Simulation summary

amorphous In-Ga-Zn-O (In:Ga:Zn = 1:1:4), In atom (neighbours O at 2.13, 2.14, 2.18, 2.25, 2.30 and 2.64 Å; nearest metal Zn at 2.88 Å; 4.76 Å from the defect) at an O vacancy (charge +1; the missing O was bonded to 1 Ga and 2 Zn; nearest metals Zn at 1.8 Å, Ga at 1.9 Å, Zn at 2.3 Å, Zn at 3.5 Å and Zn at 3.6 Å); r2SCAN (remark: a learned potential made the glass; this form is never the stable one in HSE06); s-projected atomic spin population (PAW sphere) 0.001 electrons; p-projected spin density integrated over the atomic PAW sphere 0.000 electrons; d contribution to the atomic spin moment inside the PAW sphere 0.000 electrons
amorphous Si3N4 with surface densities of 4.3 NH2 and 4.3 NH per nm², reaction [C6H4N3]* + HfCl4 → Cl* + [C6H4N3]HfCl3 at a full inhibitor layer of benzotriazole (bound by benzotriazole + NH2* → C6H4N3* + NH3; 3.4 per nm²), less one molecule per cell,, lateral cell area 1.16 nm², under 10 Pa of gas; transition-state theory on rev-vdW-DF2//r2SCAN+rVV10 (remark: not checked against measurements; an unconfirmed saddle; its edge-sharing tetrahedra may be unusually reactive; one patch of a glass that a learned potential made; the slab has a lower form; with estimated vibrations); Arrhenius activation energy at 250 °C, relative to the adsorbed state 0.76 eV; log10 of the rate constant from the adsorbed state in s⁻¹ at 250 °C 5.8; log10 of the rate constant of the reverse reaction in s⁻¹ at 250 °C 9.0; log10 of the reactive sticking probability at 250 °C -2.6
alpha-quartz silica in P3221, trigonal, N-N pair (N_O–N_O), charge -1, spin 1/2, about C1 symmetry, nucleus: Si with 3 O at 1.63 Å and 1 N at 1.67 Å, 1.67 Å from the atom with the most spin; HSE06 (remark: HSE06, which gave the structure, may spread the hole too far); net spin within the atom's Voronoi cell 0.015 electrons; s-projected spin magnetization within the atom's PAW sphere -0.003 electrons; p-projected spin magnetization within the atom's PAW sphere -0.001 electrons; integrated d spin density inside the atomic PAW sphere 0.009 electrons
non-crystalline In-Ga oxide of metal composition In:Ga = 3:1, In atom (bonded to 6 O at 2.10 to 2.41 Å) (the lower in coupling of 2 such), no defects, quench #4; LAK on r2SCAN geometries (remark: such values missed their lab check, which had only other elements; a learned potential made the glass); indium-115 quadrupolar coupling C_Q -135 MHz
SiH2 adsorbed on Sc/Si-terminated ScSi(010) (axes c < a < b); rev-vdW-DF2 (remark: the program warned about an electronic state); Bader net charge Q_ads -1.32 e; work function change upon adsorption at one adsorbate per 1.16 nm² 0.56 eV; maximum harmonic vibrational wavenumber of the adsorbate 960 cm⁻¹
solid Al(C9H19N)(C3HF6O)3 (C9H19N has SMILES CC1(C)CCCC(C)(C)N1, C3HF6O has SMILES [O-]C(C(F)(F)F)C(F)(F)F), hypothetical molecular crystal isostructural with its indium counterpart, space group P21/c, 4 formula units per primitive cell; rev-vdW-DF2; average Al–O bond length 1.746 angstrom; average Al–N bond length 2.004 angstrom; shortest intermolecular fluorine–hydrogen contact distance 2.27 angstrom; shortest intermolecular F···F distance 2.88 angstrom; shortest intermolecular fluorine–carbon contact distance 3.27 angstrom
amorphous Ga-Zn oxide (Ga:Zn = 1:1), Ga atom (neighbours O at 1.81, 1.83, 1.85 and 1.92 Å; nearest metal Zn at 2.78 Å; 3.01 Å from the defect) at interstitial H (charge 0; as H on metal; nearest metals Zn at 1.7 Å, Zn at 2.0 Å, Ga at 3.0 Å, Ga at 3.1 Å and Ga at 3.1 Å); r2SCAN (remark: a learned potential made the glass; this form is never the stable one in HSE06); s-projected atomic spin population (PAW sphere) -0.001 electrons; p-projected spin density integrated over the atomic PAW sphere -0.002 electrons; d contribution to the atomic spin moment inside the PAW sphere 0.002 electrons
P substituting for Sc at the Σ5 (310)[001] symmetric tilt grain boundary in L1_2-Al3Sc, one segregated atom for every 1.06 nm² of boundary; PBEsol (remark: not checked against measurements); free-surface minus interface segregation energy per solute atom (Rice-Wang, negative = embrittling), with the most stable site on either fracture surface -0.80 eV
asymmetric 48.9° grain boundary (1 -4 0)/(-10 -2 7) (Σ51) in CsCl-type OsAl; RPBE (remark: not checked against measurements; a lower structure may exist); E_GB 1.36 J m⁻²
bare Mo(110) versus amorphous Si3N4 with 4.3 F and 4.3 NH per nm², initial uptake of MoCl5 after the inhibitor aniline (100 Pa; a full layer wherever it stays), gas-phase precursor at a pressure of 10 Pa; transition-state theory on r2SCAN+rVV10 (no better than guessing on published processes) (remark: this method missed its lab check on sticking probabilities; first steps on ideal surfaces, not a film's selectivity; one patch of a glass that a learned potential made; the limits are for a further step that takes 1 s or no time; the slab has a lower form; this approach missed its lab check on selectivity); lower limit of log10 of the uptake rate on Mo(110) over that on fluorinated Si3N4 (250 °C) 0.5; lower limit of log10 of the uptake rate on Mo(110) over that on fluorinated Si3N4 (400 °C) -0.5; lower limit of log10 of the uptake rate on Mo(110) over that on fluorinated Si3N4 (550 °C) -0.5; upper limit of log10 of the uptake rate on Mo(110) over that on fluorinated Si3N4 (250 °C) 3.7; upper limit of log10 of the uptake rate on Mo(110) over that on fluorinated Si3N4 (400 °C) 3.8; upper limit of log10 of the uptake rate on Mo(110) over that on fluorinated Si3N4 (550 °C) 3.9
the reaction 2 NH2* → NH3* + NH* on N-terminated ε-TaN(10-11); harmonic transition-state theory on rev-vdW-DF2 (remark: this method missed its lab check on barriers); log10(k_f/s⁻¹) at 200 °C, per site at unit coverages 0.3; log10(k_f/s⁻¹) at 300 °C, per site at unit coverages 2.5; log10(k_f/s⁻¹) at 400 °C, per site at unit coverages 4.0; log10 k_b (s⁻¹ per site, unit coverages) at 300 °C 6.5
amorphous InGaZnO4 of low density (4.75 g/cm³), Zn atom (bonded to 4 O; 2.60 Å from the defect) at interstitial H (charge +1; as a hydroxyl; nearest metals Zn at 2.6 Å, Zn at 2.6 Å and In at 3.1 Å); r2SCAN (remark: not checked against measurements; a learned potential made the glass; without the cell's charged background, about 0.2 eV higher per unit of positive charge; with the core hole its sign may differ); initial-state Zn 1s core-level binding energy shift relative to the Zn average in the defect-free film 0.21 eV; initial-state ΔBE(Zn 1s) vs. the same atom without the defect 0.37 eV
O interstitial in a metal–insulator–metal stack of amorphous HfO2 with W(110) electrodes, located in the electrode at a distance of 3.4 Å from interface #1, areal concentration 8.8×10¹³ cm⁻²; PBEsol (remark: one site in one model); Bader partial charge of O -1.30 e
hydrogen-terminated silicon (110) with one Si-H bond per top-layer atom, etch step (*Si)(*SiH)2SiH + H2O(g) → (*Si)(*SiH)SiH(OH) + *SiH2 (H2O breaking the Si-Si chain bond), in-plane cell area of 1.25 nm²; transition-state theory on HSE06-D3(BJ)//r2SCAN+rVV10 with a ωB97M-V cluster correction (remark: r2SCAN+rVV10 missed its lab check on barriers); log₁₀ of the barrier-crossing rate (s⁻¹ per free site) from the gas phase at 25 °C and 1 Torr -27.3; log₁₀ of the barrier-crossing rate (s⁻¹ per free site) from the gas phase at 250 °C and 1 Torr -14.5; log₁₀ of the barrier-crossing rate (s⁻¹ per free site) from the gas phase at 600 °C and 1 Torr -7.6; common logarithm of the rate coefficient in s⁻¹ for crossing the barrier from the adsorbed state at 25 °C -21.0
H_i defect in amorphous In-Ga-Zn oxide, cation ratio In:Ga:Zn = 1:3:6, mean across sites; HISS (remark: a learned potential made the glass; not checked against measurements; some of its traps are shallow in r2SCAN, and may ionise in a larger cell); (+1/−1) transition level below the conduction band -0.12 eV; energy separation E_C − E_T for the +1/-1 transition, each charge state having made any downhill hop -0.12 eV
polar orthorhombic (Pca21) Hf0.5Zr0.5O2 with Gd on 6.25% of the cation sites and F on 3.12% of the anion sites, stress-free, one quasi-random Hf15Zr15Gd2O62F2 cell, lowest unconstrained path found for polarization reversal in 32 formula units; r2SCAN+rVV10 (remark: not checked against measurements); polarization switching barrier 46.2 meV per formula unit